{"formula": "orthorhombic VCrNiPt", "sg": "Pmmm", "xc": "DFT-r2SCAN", "remark": "metallic, and in good metals electrons carry most of the heat", "bulk over shear modulus": 1.65, "longitudinal sound speed [km/s]": 5.37, "transverse sound speed [km/s]": 3.11, "mean sound speed [km/s]": 3.45, "Debye temperature [K]": 437, "minimum lattice thermal conductivity [W/(m K)]": 1.2}
{"formula": "monoclinic AuInAs2", "sg": "C2/m", "xc": "DFT-r2SCAN", "remark": "metallic, and in good metals electrons carry most of the heat", "bulk over shear modulus": 2.02, "longitudinal sound speed [km/s]": 3.37, "transverse sound speed [km/s]": 1.84, "mean sound speed [km/s]": 2.05, "Debye temperature [K]": 217, "minimum lattice thermal conductivity [W/(m K)]": 0.49}
{"formula": "monoclinic C26H39Cl2N2O4Sc", "sg": "C2", "xc": "r2SCAN+rVV10", "bulk over shear modulus": 2.27, "longitudinal sound speed [km/s]": 3.65, "transverse sound speed [km/s]": 1.93, "mean sound speed [km/s]": 2.15, "Debye temperature [K]": 312, "minimum lattice thermal conductivity [W/(m K)]": 0.99}
{"formula": "V6SiC4", "sg": "Cmcm", "xc": "DFT-r2SCAN", "remark": "metallic, and in good metals electrons carry most of the heat", "bulk over shear modulus": 1.66, "longitudinal sound speed [km/s]": 8.98, "transverse sound speed [km/s]": 5.19, "mean sound speed [km/s]": 5.76, "Debye temperature [K]": 792, "minimum lattice thermal conductivity [W/(m K)]": 2.3}